{"formula": "amorphous InGaZnO4", "case": "O atom (of a hydroxyl; neighbours Zn at 1.97 Å (which has 4 O), Zn at 2.10 Å (5 O), In at 2.18 Å (6 O); H at 0.993 Å; 0.99 Å from the defect) at interstitial H (charge -1; as a hydroxyl; nearest metals Zn at 2.4 Å, Zn at 2.5 Å, Zn at 2.6 Å, In at 2.6 Å and Ga at 2.8 Å)", "xc": "LAK on r2SCAN geometries", "remark": "such values missed their lab check; a learned potential made the glass; it may ionize in a larger cell; metals trap two of the electrons, and in HSE06 such forms are almost never as stable as charge +1", "electric quadrupole coupling constant C_Q of the O-17 nucleus [MHz]": -4.71, "η_Q": 0.26}
{"formula": "chlorine at the Σ5 [001](310) symmetrical tilt grain boundary in fcc rhodium", "case": "1.09 solute atoms per nm²", "xc": "RPBE", "remark": "the same calculation in r2SCAN missed its lab check", "segregation energy at the most stable site, relative to the most stable site in bulk Rh (negative = bound) [eV]": -1.46}
{"formula": "alpha-quartz SiO2", "sg": "P3221", "case": "B on Si's site next to Mg on Si's site, charge 0, spin 1/2, about C1 symmetry, nucleus: Si with 4 O at 1.60 to 1.61 Å, 3.59 Å from the atom with the most spin", "xc": "PBEsol on HSE06 geometries", "remark": "the isotropic part lacks core polarization", "²⁹Si isotropic hf coupling (A_xx + A_yy + A_zz)/3 [MHz]": 0.45, "axial component b of the ²⁹Si hyperfine tensor (A∥ = a + 2b) [MHz]": -0.28}
{"formula": "cuprite (Cu2O)", "case": "point defect Ca_Cu", "xc": "DD-RSH-CAM", "remark": "a further charge may be stable; this method missed its lab check", "highest stable charge state [e]": 1, "lowest thermodynamically stable charge state [e]": 0.00}
{"formula": "Sn-doped CaTiO3 perovskite (7 Sn replacing Ti per 8 f.u.)", "case": "one quasi-random cell, stress-free, space group P-1, pseudocubic axes a ≤ b ≤ c, single domain at 0 K and fixed strain", "xc": "PBEsol", "remark": "not checked against measurements; r2SCAN+rVV10 overestimates undoped CaTiO3's permittivity", "differential permittivity along a averaged over fields from −1 to +1 MV/cm": 29.5, "polarization change ΔP along a under an applied field of 1 MV/cm [μC cm⁻²]": 2.52, "ESD at 1 MV/cm along a [J/cm³]": 1.26}
{"formula": "neutral Ga atom interacting with a neutral Sr atom in vacuum", "case": "lowest electronic state found, head-on collision, by centre-of-mass energy", "xc": "scalar-relativistic CCSD(T)", "remark": "not checked against measurements", "closest-approach distance at 1 eV [Å]": 2.386, "closest-approach distance at 3 eV [Å]": 2.104, "closest-approach distance at 10 eV [Å]": 1.738, "closest-approach distance at 30 eV [Å]": 1.404, "closest-approach distance at 100 eV [Å]": 1.083, "closest-approach distance at 300 eV [Å]": 0.828}
{"formula": "gas-phase negative ion formation via e⁻ + AsOF3 → AsOF2⁻ + F", "xc": "ωB97M-V//ωB97X-D3(BJ)", "remark": "not checked against measurements", "minimum energy thermochemically required for the reaction at 0 K [eV]": 0.16}
{"formula": "H-passivated Si(100)-2×1 with each dimer atom bonded to one H", "case": "reaction Si-H* + Hf(MeCp)2Me(OMe) → Si-OMe* + HfH(MeCp)2Me (Hf(MeCp)2Me(OMe) = methoxo(methyl)bis(methylcyclopentadienyl)hafnium), 1.18 nm² cell", "xc": "r2SCAN+rVV10", "d_Si-O (new bond, product state) [Å]": 1.65}
{"formula": "bare W(110) substrate", "case": "ordered monolayer of the phosphonic acid C8H19O3P (R-PO(OH)2 → RPO3H* + ½ H2, R = octyl), 4.72 molecules per nm², 1 per cell", "xc": "optB88-vdW on rev-vdW-DF2 geometries", "remark": "this kind of calculation missed its lab check; such changes were mostly too negative; noisy by about 0.05 eV", "change in work function after coating (Δφ) [eV]": -3.12}
{"formula": "the reaction PhMe* + O* → cyclo[C(CH2)CHCHCHCHCH]* + OH* on Mo(110)", "xc": "rev-vdW-DF2", "remark": "not checked against measurements", "reaction energy for separately adsorbed reactants and products [eV]": 0.34}
{"formula": "the aqueous oxidation of the Si-H bond of Si(SiH3)(PH2)(OH)-H (a cluster model of silicon with phosphorus) by H2O2", "case": "3 further explicit waters, etchant at 1 mol/L, multistep oxidation", "xc": "r2SCAN-D4/SMD//B3LYP-D4", "remark": "this method missed its lab check; the change with temperature is unreliable", "log10 of the Eyring rate constant per bond (s⁻¹) at 80 °C and 1 M etchant": 1.6}
{"formula": "gaseous TeMeBr", "case": "name: bromo(methyl)tellurium", "xc": "ωB97X-D3(BJ)", "Hirshfeld charge on Te [e]": 0.14, "total Hirshfeld charge of the methyl group [e]": -0.01, "Hirshfeld charge on Br [e]": -0.13}
{"formula": "surface reaction SiCl3I(a) → SiCl3(a) + I(a) on the Si termination of hexagonal MoSi2(10-11)", "xc": "RPBE//rev-vdW-DF2", "transition-state energy referenced to the vapour-phase reactant [eV]": 0.86}
{"formula": "unsupported (111) nanosheet comprising 3 cationic layers of orthorhombic Pca21-ZrO2", "case": "polar axis c, with 4 × (O replaced by 2 F) on each face per 46 Å² cell", "xc": "HSE06 on r2SCAN+rVV10 geometries", "remark": "not checked against measurements", "energy of the parent bulk crystal relative to the bulk monoclinic (P21/c) phase [meV per cation]": 62.7}
{"formula": "wurtzite GaN with Sc on 25% of the cation sites, with the dopants confined to every second basal plane", "case": "stress-free, Ga36Sc12N48 cell", "xc": "LDA", "unit-cell dimension a [Å]": 3.234, "c [Å]": 5.176}
{"formula": "gaseous Co(OAc)2⁺", "case": "triplet, cation of: bis(acetato)cobalt", "xc": "ωB97X-D3(BJ)", "Hirshfeld charge on Co [e]": 0.69, "Hirshfeld charge on each acetato ligand [e]": 0.16, "unpaired spin population on cobalt from Hirshfeld analysis": 2.01, "Hirshfeld spin population on each acetato ligand": -0.01}